Computed values

hybrid DFT (HSE06) run on monoclinic HfO2 (P21/c), interstitial Ta, in its lowest form at each charge (remark: not checked against measurements) finished: defect relaxation volume in charge state +1 at EF = E_VBM = 13.5 Å3, relaxation volume at charge +1, Fermi level at the bottom of the conduction band = 13.6 Å3, slope of defect formation energy vs. (001) biaxial tensile strain, charge state +1, Fermi level at VBM = -189 meV/%, strain sensitivity of the charged-state formation energy at the VBM, q = +1, uniaxial tensile stress along [100], signed per unit tensile strain = -49 meV/%
ωB97M-V/C-PCM//B3LYP-D4 run on the aqueous cleavage of the Si-H bond of SiH(OH)2-H by water, 3 further explicit waters, in pure water, associative path (remark: this method missed its lab check) finished: ΔG‡(25 °C, largest rise from reactants or any earlier minimum) = 106.4 kJ mol⁻¹, log10 of the Eyring rate constant per bond (s⁻¹) in pure water at 25 °C = -5.8